Relaxed structures from a DFT study of the aqueous oxidation of the Si-H bond of Si-H on the dimer of a nine-atom cage cut from Si(100) and capped with H (a cluster model of silicon) by H2O2 with F⁻; 3 further explicit waters, its parts already together, multistep oxidation

They can include metastable forms and fragments. Learned potentials proposed many of the starting structures.

The reactants' complex (1 F, 22 H, 5 O and 9 Si atoms, charge -1, singlet), relaxed in B3LYP-D4 in a continuum of water:
37
pbc="F F F"
Si -3.542 -2.332 -0.622
Si -1.575 -3.368 0.149
Si -0.904 -2.397 2.18
Si -0.469 -0.186 1.503
Si -2.61 0.779 1.361
Si -3.312 0.007 -0.742
Si -1.429 0.542 -2.039
Si 0.295 -0.378 -0.732
H 1.63 0.209 -0.996
Si 0.215 -2.683 -1.206
O 1.315 3.328 1.244
O 0.395 2.824 0.251
F 3.208 1.634 1.317
O 3.207 -0.946 1.73
O 4.019 1.937 -1.106
O 1.816 3.248 -2.005
H -3.883 -2.871 -1.969
H -4.673 -2.667 0.29
H -1.763 -4.846 0.213
H -1.941 -2.474 3.245
H 0.32 -3.087 2.678
H 0.449 0.532 2.423
H -2.578 2.267 1.392
H -3.494 0.314 2.465
H -4.579 0.623 -1.225
H -1.475 -0.055 -3.403
H -1.314 2.019 -2.184
H -0.003 -2.957 -2.653
H 1.461 -3.383 -0.787
H 2.032 2.616 1.292
H 0.864 3.029 -0.604
H 2.636 -1.121 2.491
H 3.168 0.041 1.6
H 3.735 1.78 -0.157
H 4.055 1.057 -1.508
H 2.064 4.174 -2.144
H 2.659 2.79 -1.741

The products' complex (1 F, 22 H, 5 O and 9 Si atoms, charge -1, singlet), relaxed in B3LYP-D4 in a continuum of water:
37
pbc="F F F"
Si 2.073 -3.359 -1.655
Si 0.534 -3.233 0.12
Si 1.315 -1.63 1.649
Si 1.124 0.331 0.362
Si 3.066 0.305 -0.965
Si 2.452 -1.247 -2.618
Si 0.392 -0.315 -3.254
Si -0.67 -0.05 -1.169
H -2.423 1.295 -0.435
Si -1.448 -2.211 -0.622
O -1.809 1.153 -1.241
O -2.057 0.216 2.6
F -3.264 1.552 0.74
O -0.602 2.304 3.598
O -0.682 3.748 -0.877
O -2.011 3.732 1.591
H 3.36 -3.917 -1.152
H 1.561 -4.289 -2.701
H 0.324 -4.586 0.71
H 2.72 -1.881 2.076
H 0.46 -1.607 2.866
H 0.981 1.569 1.175
H 4.282 -0.082 -0.199
H 3.322 1.626 -1.605
H 3.427 -1.357 -3.739
H -0.387 -1.171 -4.19
H 0.623 1.003 -3.912
H -2.057 -2.908 -1.79
H -2.45 -2.196 0.479
H -1.027 2.876 -1.157
H -2.581 0.689 1.893
H 0.314 2.161 3.316
H -1.087 1.494 3.297
H -1.065 3.847 0.025
H -2.714 -0.173 3.195
H -1.454 3.358 2.307
H -2.541 2.953 1.282

An intermediate (1 F, 22 H, 5 O and 9 Si atoms, charge -1, singlet), relaxed in B3LYP-D4 in a continuum of water:
37
pbc="F F F"
Si -1.675 3.291 -1.981
Si -1.579 0.944 -2.041
Si -2.271 0.14 0.053
Si -0.553 0.914 1.461
Si -1.051 3.19 1.76
Si -0.302 4.107 -0.262
Si 1.773 3.008 -0.301
Si 1.382 0.57 0.078
H 2.809 0.379 0.488
Si 0.681 0.288 -2.153
O 1.963 -2.2 -0.04
O 1.022 -1.242 0.541
F -1.429 -4.279 0.651
O 0.2 -3.692 -1.458
O 2.377 -3.924 2.081
O -0.178 -2.932 2.152
H -3.087 3.742 -1.8
H -1.222 3.834 -3.296
H -2.409 0.43 -3.171
H -2.346 -1.348 0.039
H -3.623 0.647 0.429
H -0.559 0.174 2.758
H -2.498 3.391 2.058
H -0.285 3.78 2.898
H -0.328 5.602 -0.259
H 2.532 3.404 -1.536
H 2.547 3.657 0.815
H 0.743 -1.102 -2.695
H 1.406 1.152 -3.129
H 1.359 -2.744 -0.617
H -0.88 -3.682 1.346
H -0.265 -3.102 -2.071
H -0.467 -3.93 -0.776
H 3.002 -3.548 2.719
H 2.383 -3.302 1.313
H 0.179 -2.184 1.582
H 0.649 -3.43 2.365
